First-principles data

TaMoN (001) (P4/nmm)/ZrO2 (001) (P42/nmc); r2SCAN+rVV10 (remark: this method failed a lab check: work of separation); work of separation 2.44 J/m²
Ba3SnO (110) (Pm-3m)/La (100) (Fm-3m); r2SCAN+rVV10; work of separation 0.986 J/m²; shortest distance across 2.28 Å; contact potential -1.10 eV
Fm-3m SrF2(110) on Ia-3d Y3Al5O12(110); r2SCAN+rVV10; shortest distance across 1.77 Å
monolayer PdSe2 on TaS2; r2SCAN+rVV10 with HSE06 band edges (remark: this method failed a lab check: a barrier's change between two contacts, against spectra); electron barrier 1.78 eV; hole barrier 0.462 eV
Fm-3m Co2FeAl(100) on P4/nmm LiOH(001); r2SCAN+rVV10 (remark: this method failed a lab check: work of separation); work of separation 0.467 J/m²
Ti2C (100) (Fd-3m)/MgO (100) (Fm-3m); r2SCAN+rVV10 (remark: this method failed a lab check: work of separation); work of separation 2.35 J/m²
Fm-3m Ar(110) on I41/amd TiO2(101); r2SCAN+rVV10; work of separation 0.175 J/m²; shortest distance across 3.18 Å; interface dipole -0.324 eV
K2S (110) (Fm-3m)/BN (110) (F-43m); r2SCAN+rVV10; work of separation 0.696 J/m²; shortest distance across 2.09 Å; interface dipole -2.87 eV